Simulation summary

tetragonal tin monophosphide; r2SCAN; mass per unit volume: 5.54 g/cc; ΔE vs. competing phases: 43 meV/atom; cohesive energy: 3.32 eV/atom; Fermi-level density of states: 0.24 per eV per atom [measured: density 5.68 g/cm³ (GeP type, tetragonal, high-pressure phase quenched to ambient, powder X-ray diffraction)]
hexagonal Ni2Rh2As5 in No. 187; r2SCAN; mass per unit volume: 7.89 g/cc; ΔE vs. competing phases: 137 meV/atom; cohesive energy: 4.17 eV/atom; Fermi-level density of states: 0.45 per eV per atom
InHf3S6 in Cm; r2SCAN+rVV10; mass per unit volume: 5.50 g/cc; ΔE vs. competing phases: 47 meV/atom; cohesive energy: 5.70 eV/atom; Fermi-level density of states: 0.28 per eV per atom
tetragonal EuMg2Au4 in No. 139; r2SCAN; mass per unit volume: 11.70 g/cc; ΔE vs. competing phases: 6 meV/atom; cohesive energy: 3.45 eV/atom; Fermi-level density of states: 0.38 per eV per atom
hexagonal ReTcO in No. 186; r2SCAN; mass per unit volume: 13.10 g/cc; cohesive energy: 6.13 eV/atom; Fermi-level density of states: 0.251 per eV per atom
tetragonal Sc2ZrWOs4 in No. 123; r2SCAN; mass per unit volume: 14.37 g/cc; ΔE vs. competing phases: 2 meV/atom; cohesive energy: 7.22 eV/atom; Fermi-level density of states: 0.15 per eV per atom
trigonal AlSi6 in No. 164; r2SCAN; mass per unit volume: 2.29 g/cc; ΔE vs. competing phases: 103 meV/atom; cohesive energy: 4.41 eV/atom; Fermi-level density of states: 0.14 per eV per atom
rhombohedral Sr6Mg2As2Te5 in No. 166; r2SCAN+rVV10; mass per unit volume: 4.60 g/cc; ΔE vs. competing phases: 18 meV/atom; cohesive energy: 3.99 eV/atom
rhombohedral CsK3LaBi3S8 in No. 166; r2SCAN; mass per unit volume: 4.56 g/cc; ΔE vs. competing phases: 22 meV/atom; cohesive energy: 3.57 eV/atom
monoclinic Al3Si33BC36 in No. 8; r2SCAN; mass per unit volume: 3.19 g/cc; ΔE vs. competing phases: 63 meV/atom; cohesive energy: 6.33 eV/atom
orthorhombic Ca8Au3Si12 in No. 38; r2SCAN; mass per unit volume: 4.14 g/cc; ΔE vs. competing phases: 23 meV/atom; cohesive energy: 4.23 eV/atom; Fermi-level density of states: 0.22 per eV per atom
tetragonal ZnBeO2 in No. 122; r2SCAN; mass per unit volume: 4.93 g/cc; ΔE vs. competing phases: 43 meV/atom; cohesive energy: 5.00 eV/atom